Q: What does r2SCAN+U give for FeVMoO₇ (P1̄, no. 2)?
A: The mean Bader charge on iron atoms is 2.04 e, the mean Bader charge on vanadium atoms is 2.32 e, the mean Bader charge on molybdenum atoms is 2.79 e and the mean Bader charge on oxygen atoms is -1.02 e.

Task: estimate the r2SCAN result for CrPd₉Te₂ (P4/mmm, no. 123).
Answer: mean Bader charge on chromium atoms 0.97 e, mean Bader charge on palladium atoms -0.19 e and mean Bader charge on tellurium atoms 0.36 e

Task: estimate the r2SCAN+U result for CrP₄O₁₂ (P1̄, no. 2).
Answer: mean Bader charge on chromium atoms 2.11 e, mean Bader charge on phosphorus atoms 3.87 e and mean Bader charge on oxygen atoms -1.47 e

Task: estimate the r2SCAN+U result for K₂Cu₃FeF₁₂ (P1, no. 1).
Answer: mean Bader charge on potassium atoms 0.93 e, mean Bader charge on copper atoms 1.57 e, mean Bader charge on iron atoms 2.15 e and mean Bader charge on fluorine atoms -0.73 e

Task: estimate the r2SCAN result for Ti₆MoGa (P6̄m2, no. 187).
Answer: mean Bader charge on titanium atoms 0.67 e, mean Bader charge on molybdenum atoms -2.50 e and mean Bader charge on gallium atoms -1.54 e

Q: What does r2SCAN give for Ag₇Au₃Al (P3m1, no. 156)?
A: The mean Bader charge on silver atoms is -0.01 e, the mean Bader charge on gold atoms is -0.41 e and the mean Bader charge on aluminum atoms is 1.32 e.

Task: estimate the r2SCAN result for Ca5Ga2Si (I4/mcm).
Answer: mean Bader charge on calcium atoms 1.29 e, mean Bader charge on gallium atoms -1.83 e and mean Bader charge on silicon atoms -2.77 e

Q: What does r2SCAN give for La4Ge3S12 (R3c)?
A: The mean Bader charge on lanthanum atoms is 1.98 e, the mean Bader charge on germanium atoms is 1.44 e and the mean Bader charge on sulfur atoms is -1.02 e.

Q: What does r2SCAN give for ZrCrP (I4/mmm, no. 139)?
A: The mean Bader charge on zirconium atoms is 1.39 e, the mean Bader charge on chromium atoms is 0.47 e and the mean Bader charge on phosphorus atoms is -1.86 e.

Q: What does r2SCAN give for Ti₆CoRh₅ (Cmmm, no. 65)?
A: The mean Bader charge on titanium atoms is 1.42 e, the mean Bader charge on cobalt atoms is -0.87 e and the mean Bader charge on rhodium atoms is -1.53 e.

Task: estimate the r2SCAN result for RaSrHfSnO6 (F-43m).
Answer: mean Bader charge on radium atoms 1.60 e, mean Bader charge on strontium atoms 1.65 e, mean Bader charge on hafnium atoms 2.68 e, mean Bader charge on tin atoms 2.57 e and mean Bader charge on oxygen atoms -1.42 e

Q: What does r2SCAN give for YRh₄ZnIn₂ (P4/mmm, no. 123)?
A: The mean Bader charge on yttrium atoms is 1.64 e, the mean Bader charge on rhodium atoms is -0.77 e, the mean Bader charge on zinc atoms is 0.43 e and the mean Bader charge on indium atoms is 0.51 e.

Q: What does r2SCAN give for Ni2Pt (Cmcm)?
A: The mean Bader charge on nickel atoms is 0.28 e and the mean Bader charge on platinum atoms is -0.55 e.

Task: estimate the r2SCAN result for RbKFe₄S₆ (Amm2, no. 38).
Answer: mean Bader charge on rubidium atoms 0.85 e, mean Bader charge on potassium atoms 0.87 e, mean Bader charge on iron atoms 0.99 e and mean Bader charge on sulfur atoms -0.95 e

Q: What does r2SCAN give for Ti₂Pd₃ (C2/m, no. 12)?
A: The mean Bader charge on titanium atoms is 1.40 e and the mean Bader charge on palladium atoms is -0.94 e.

Task: estimate the r2SCAN result for ZrTiSi₂ (Pmn2₁, no. 31).
Answer: mean Bader charge on zirconium atoms 1.35 e, mean Bader charge on titanium atoms 1.24 e and mean Bader charge on silicon atoms -1.29 e

Q: What does r2SCAN give for CaMg₉Pt₂ (I4₁/amd, no. 141)?
A: The mean Bader charge on calcium atoms is 1.37 e, the mean Bader charge on magnesium atoms is 0.98 e and the mean Bader charge on platinum atoms is -4.85 e.

Task: estimate the r2SCAN result for CuGaZrS₃ (Cmcm, no. 63).
Answer: mean Bader charge on copper atoms 0.44 e, mean Bader charge on gallium atoms 0.71 e, mean Bader charge on zirconium atoms 2.13 e and mean Bader charge on sulfur atoms -1.10 e

Q: What does r2SCAN give for FrIn(SeO4)2 (P-3)?
A: The mean Bader charge on francium atoms is 0.94 e, the mean Bader charge on indium atoms is 2.13 e, the mean Bader charge on selenium atoms is 3.00 e and the mean Bader charge on oxygen atoms is -1.13 e.

Task: estimate the r2SCAN result for epsilon-Ag2V4O11 (C2/m).
Answer: mean Bader charge on silver atoms 0.83 e, mean Bader charge on vanadium atoms 2.31 e and mean Bader charge on oxygen atoms -0.99 e

Q: What does r2SCAN+rVV10 give for La₆GeP₂Te₃ (C2/m, no. 12)?
A: The mean Bader charge on lanthanum atoms is 1.60 e, the mean Bader charge on germanium atoms is -1.89 e, the mean Bader charge on phosphorus atoms is -1.85 e and the mean Bader charge on tellurium atoms is -1.33 e.

Task: estimate the r2SCAN result for ZrRuAs (P-62m).
Answer: mean Bader charge on zirconium atoms 1.60 e, mean Bader charge on ruthenium atoms -0.59 e and mean Bader charge on arsenic atoms -1.01 e

Q: What does r2SCAN give for YSc3P4 (Cmmm)?
A: The mean Bader charge on yttrium atoms is 1.82 e, the mean Bader charge on scandium atoms is 1.72 e and the mean Bader charge on phosphorus atoms is -1.75 e.

Task: estimate the r2SCAN result for omeiite (OsAs₂) (Pnnm, no. 58).
Answer: mean Bader charge on osmium atoms -0.03 e and mean Bader charge on arsenic atoms 0.02 e